DFT results

With DFT-LDA, we obtain for ZrGeSSe3 [P1] (remark: doubtful: it includes the strain energy of another functional's geometry) an energy of mixing from Zr2SSe3 and Ge2SSe3 in the P-1 structure of 60.55 meV/atom.